Computed values

formula & symmetry & theory & result \\
\hline
Sr2SbBr & I41/amd & optB88-vdW & elastic stiffness c33 43.90 GPa; elastic stiffness c44 13.05 GPa; Poisson's ratio (Voigt–Reuss–Hill average) 0.234; aggregate compressional wave velocity V$_{P}$ 3.502 km/s; polycrystalline shear wave velocity 2.063 km/s; Debye temperature Θ$_{D}$ from the average sound velocity 205.1 K \\
Ge$_{2}$Sc$_{2}$S$_{2}$Te$_{3}$ & R3m & rVV10 & elastic stiffness c33 55.94 GPa; elastic stiffness c44 23.81 GPa; Poisson's ratio (Voigt–Reuss–Hill average) 0.335 \\
Sc$_{2}$PdAu$_{3}$ & P4mm & PBEsol & elastic stiffness c33 247.4 GPa; elastic stiffness c44 59.93 GPa; Poisson's ratio (Voigt–Reuss–Hill average) 0.331 \\
Ti5VAl2C4 & P3m1 & PBEsol & elastic stiffness c33 319.5 GPa; elastic stiffness c44 138.1 GPa; Poisson's ratio (Voigt–Reuss–Hill average) 0.187; aggregate compressional wave velocity V$_{P}$ 8.929 km/s; polycrystalline shear wave velocity 5.539 km/s; Debye temperature Θ$_{D}$ from the average sound velocity 791.6 K \\
VMo$_{4}$ & R-3m & PBEsol & elastic stiffness c33 398.3 GPa; elastic stiffness c44 142.0 GPa; polarization-averaged intraband plasma energy 7.344 eV; intraband plasma energy for polarisation parallel to the basal plane 7.341 eV; ω$_{p}$ ∥ c 7.349 eV; directionally averaged resistivity–mean free path product 7.176 10⁻¹⁶ Ω m² \\
SrIr$_{3}$B$_{2}$ & P6/mmm & SG4 & elastic stiffness c33 487.9 GPa; elastic stiffness c44 134.3 GPa; Poisson's ratio (Voigt–Reuss–Hill average) 0.257; aggregate compressional wave velocity V$_{P}$ 5.524 km/s; polycrystalline shear wave velocity 3.159 km/s; Debye temperature Θ$_{D}$ from the average sound velocity 438.7 K \\
YTi$_{2}$Rh$_{3}$ & P4/mmm & PBEsol & elastic stiffness c33 265.3 GPa; elastic stiffness c44 46.56 GPa; Poisson's ratio (Voigt–Reuss–Hill average) 0.355; aggregate compressional wave velocity V$_{P}$ 5.215 km/s; polycrystalline shear wave velocity 2.472 km/s; Debye temperature Θ$_{D}$ from the average sound velocity 328.0 K \\
CaZn2Al2 & P4/mmm & HSE06 & elastic stiffness c33 107.3 GPa; elastic stiffness c44 57.49 GPa; Poisson's ratio (Voigt–Reuss–Hill average) 0.190; aggregate compressional wave velocity V$_{P}$ 5.789 km/s; polycrystalline shear wave velocity 3.581 km/s; Debye temperature Θ$_{D}$ from the average sound velocity 436.7 K \\
PtGeSi & P4/nmm & PBEsol & elastic stiffness c33 164.2 GPa; elastic stiffness c44 13.67 GPa; polarization-averaged intraband plasma energy 5.778 eV; intraband plasma energy for polarisation parallel to the basal plane 5.682 eV; ω$_{p}$ ∥ c 5.965 eV; directionally averaged resistivity–mean free path product 12.27 10⁻¹⁶ Ω m² \\
CsKSeS & P3m1 & PBEsol & elastic stiffness c33 19.77 GPa; elastic stiffness c44 10.19 GPa; Poisson's ratio (Voigt–Reuss–Hill average) 0.288; aggregate compressional wave velocity V$_{P}$ 2.892 km/s; polycrystalline shear wave velocity 1.578 km/s; Debye temperature Θ$_{D}$ from the average sound velocity 158.5 K \\
Ti$_{3}$VC$_{3}$N & R3m & PBEsol & elastic stiffness c33 538.6 GPa; elastic stiffness c44 225.3 GPa; Poisson's ratio (Voigt–Reuss–Hill average) 0.209; aggregate compressional wave velocity V$_{P}$ 10.29 km/s; polycrystalline shear wave velocity 6.240 km/s; Debye temperature Θ$_{D}$ from the average sound velocity 971.7 K \\
AgAl$_{2}$AsTe$_{2}$ & I-4m2 & PBEsol & elastic stiffness c33 78.85 GPa; elastic stiffness c44 25.03 GPa; Poisson's ratio (Voigt–Reuss–Hill average) 0.335; aggregate compressional wave velocity V$_{P}$ 4.127 km/s; polycrystalline shear wave velocity 2.054 km/s; Debye temperature Θ$_{D}$ from the average sound velocity 227.5 K \\